Compound, Symmetry, Case, Functional, Result
trigonal AuInBi, P3m1, "neutral point defect Auᵢ, supercell of 36 atoms", HSE12s, density of states within about 0.4 eV of the Fermi level 0.349 states/eV per atom
orthorhombic LiRuO₃, Pnma, -, HSE, density of states within about 0.4 eV of the Fermi level 0.396 states/eV per atom
orthorhombic Ag₂Cu₇Al₃, Imm2, -, HISS, density of states within about 0.4 eV of the Fermi level 0.217 states/eV per atom
tetragonal SrMgPd₅P₂, P4/mmm, "point defect Se_P, 1/8 substitution", AM05, density of states within about 0.4 eV of the Fermi level 0.354 states/eV per atom
rhombohedral NaTcCl₆, R3̄m, -, DFT-LDA, density of states within about 0.4 eV of the Fermi level 0.990 states/eV per atom
tetragonal NbPt₁₂Al₃, P4/mmm, "point defect Cd_Al (site 2 of 2), 1/6 substitution", r²SCAN, density of states within about 0.4 eV of the Fermi level 0.485 states/eV per atom
orthorhombic Ti₃AgCu₄, Pmm2, -, N12, density of states within about 0.4 eV of the Fermi level 0.887 states/eV per atom
tetragonal HfPd₅Zn, P4/mmm, -, r²SCAN+D3(BJ)-ATM, density of states within about 0.4 eV of the Fermi level 0.480 states/eV per atom
monoclinic Zr₃Nb₂N₅, C2/m, "neutral point defect Hᵢ, supercell of 30 atoms", r²SCAN, density of states within about 0.4 eV of the Fermi level 0.288 states/eV per atom
SrRuAgP, P4/nmm, -, LAK, density of states within about 0.4 eV of the Fermi level 0.383 states/eV per atom
Mo3Ru5, P-6m2, -, AM05, density of states within about 0.4 eV of the Fermi level 0.960 states/eV per atom
cubic PuPt₂, Fd3̄m, "point defect W_Pu, 1/8 substitution", DFT-LDA, density of states within about 0.4 eV of the Fermi level 2.131 states/eV per atom; spin polarisation near the Fermi level 72.24 %; net spin moment of the cell 35.31 μB; largest spin moment on one atom 4.878 μB
orthorhombic Fe₆B₂Si, Immm, "neutral point defect V_Fe (3-fold site), supercell of 36 atoms", GGA-PBEsol, density of states within about 0.4 eV of the Fermi level 0.988 states/eV per atom; spin polarisation near the Fermi level -16.28 %; net spin moment of the cell 32.71 μB; largest spin moment on one atom 1.789 μB
MgLaZnIn2, I-4m2, "neutral In vacancy, 25-atom cell", HSE, density of states within about 0.4 eV of the Fermi level 0.382 states/eV per atom
trigonal Nb₁₀Sn₇, P3̄1m, -, MS1, density of states within about 0.4 eV of the Fermi level 0.618 states/eV per atom
A15 triniobium aluminide, -, "point defect Cd_Nb, 1/24 substitution", r²SCAN+SOC, density of states within about 0.4 eV of the Fermi level 0.962 states/eV per atom